RuAl(110) surface carrying 1.0 adsorbed oxygen atoms per nm², with no adsorbates beforehand, 1.00 nm^2 surface supercell / rev-vdW-DF2//r²SCAN+rVV10 (remark: r2SCAN+rVV10 missed its lab check on level shifts; r2SCAN+rVV10's magnetism here may be an artefact) / φ: 5.06 eV / ΔWF vs. unmodified surface: 0.13 eV
gas-phase dissociation Mo(iPrCp)2H → Mo(iPrCp)H + iPrCp / ωB97M-V//ωB97X-D3(BJ) (remark: not checked against measurements; a ground state's spin is unsure) / D_0: 5.01 eV
CH3CCHC(CH2)O adsorbed on Si-terminated NiSi2(111) / RPBE//rev-vdW-DF2 (remark: the same calculation in rev-vdW-DF2 missed its lab check) / formation energy referenced to gas-phase CH4, H2O and H2: 6.21 eV
the reaction Al(C2H5)Cl2* → AlCl2* + C2H5* on Al-terminated γ-TiAl(110) / r²SCAN+rVV10//rev-vdW-DF2 (remark: the same calculation in rev-vdW-DF2 missed its lab check; only an estimate, as no saddle converged; the slab's lower magnetic state isn't used) / forward activation barrier from the adsorbed reactant: 0.39 eV / transition-state energy relative to the gas-phase reactant: -1.55 eV
V_O+2H complex in a-InGaZnO (In:Ga:Zn = 1:3:6) / HSE06 (remark: a learned potential made the glass; not checked against measurements; a larger cell would probably lower r2SCAN's barrier at some sites) / site-to-site SD of min. single-hop barrier (2 metal-bound H → H2, charge 0): 0.48 eV
C54 titanium disilicide (Fddd, orthorhombic), diffusion of interstitial F, path: the lowest for long-range travel along one line / RPBE (remark: a rival form or path lies close; not checked against measurements) / pressure derivative of the migration barrier, dE_m/dP: 0.0 Å3 / strain derivative of the migration barrier for biaxial strain in the (001) plane (tensile positive): 22 meV/% / strain coefficient of the migration energy under uniaxial tension along [100]: 39 meV/%
dissociation of adsorbed CoF2 into adsorbed CoF and F on the Co/Si-terminated CoSi(100) surface / optB88-vdW//rev-vdW-DF2 (remark: this method puts whole depositions too far uphill) / energy change of the surface reaction, each species adsorbed on its own: -0.53 eV
gaseous Ga(NH3), name: amminegallium / ωB97M-V//ωB97X-D3(BJ) / lowest-energy spin multiplicity: 2
alpha-cristobalite SiO2 (101) surface carrying 4.9 × 10¹⁴ single silanols/cm², band of the O-H stretch of hydrogen-bonded OH bonded to Si (the lower in wavenumber of 2 such; one mode per cell) at the reacting site before the step O-Hf(C5H5)(NMe2)2* → O-HfH(C5H5)(NMe2)* + MeN=CH2 (earlier: HfCp(NMe2)3 binds at O-H and loses NMe2 as HNMe2), supercell cross-section 1.6 nm² / rev-vdW-DF2 (remark: such values missed their lab check in r2SCAN+rVV10) / harmonic wavenumber: 2405 cm⁻¹
Ti replacing Hf in the Ti3AlC(001) / a-HfO2 / Ti3AlC(001) stack, distance to the outermost electrode plane 2.2 Å, interface 1, neighbours: 1 Al, 5 O, sheet density 7.2×10¹³ cm⁻² / PBEsol (remark: one site in one model) / Bader electrons gained by the electrode from the defect: -0.21 / titanium Bader charge: 1.65 e
amorphous In-Ga-Zn oxide (In:Ga:Zn = 10:1:1), mean spectrum of 8 random O atoms, defect-free, quenched sample 2, 1 eV broadening, energy scale calibrated to ZnO's measured peak / LAK with a full core hole on r²SCAN geometries (remark: such values missed their lab check; a learned potential made the glass) / O K-edge absorption threshold (taken at a cross-section of 0.25 Mb): 531.42 eV / intensity-weighted mean energy of the O K-edge absorption (528–548 eV): 538.18 eV / O K-edge XAS peak position (1st of 2 peaks): 533.6 eV / O K-edge XAS peak position (peak 2 of 2): 537.9 eV
AbA-BcB-CaC-BcB stacked 4L WSe2, sites labeled bottom to top, uppercase for anions and lowercase for cations / optB86b-vdW (remark: not checked against measurements) / interlayer gap d between layers 1 and 2 from the bottom, measured between facing atomic planes: 3.198 angstrom / interlayer gap d between layers 2 and 3 from the bottom, measured between facing atomic planes: 3.198 angstrom / interlayer gap d between layers 3 and 4 from the bottom, measured between facing atomic planes: 3.198 angstrom
the gas-phase reaction B(OEt)3 → BH(OEt)2 + MeCHO / ωB97M(2)//PBE0-D3(BJ) (remark: not checked against measurements) / ΔrH(298 K): 184.0 kJ/mol
Al(EtCp) adsorbed on Al/Ni-terminated NiAl(110) / detailed balance with unit sticking on rev-vdW-DF2 (remark: this method missed its lab check on binding energies) / log10(k_d/s⁻¹) for desorption at 200 °C: -8.4 / log10(k_d/s⁻¹) for desorption at 300 °C: -3.9 / log10(k_d/s⁻¹) for desorption at 400 °C: -0.7
polar o-phase of ZrO2 (Pca2₁), (001) epitaxial film, 0% biaxial strain, polarization reversal of 32 formula units along the lowest path found without constraints / PBEsol (remark: not checked against measurements) / ferroelectric switching energy barrier: 30.7 meV per formula unit
molybdenum disilicide (MoSi2) (I4/mmm, tetragonal), C11b crystal, stretched equibiaxially in the (100) plane, thickness unconstrained / PBEsol / average in-plane true stress at 0.8% biaxial strain: 3.95 GPa / average in-plane true stress at 2% biaxial strain: 9.33 GPa / average in-plane true stress at 4% biaxial strain: 17.0 GPa / average in-plane true stress at 6% biaxial strain: 22.8 GPa / average in-plane true stress at 8% biaxial strain: 26.9 GPa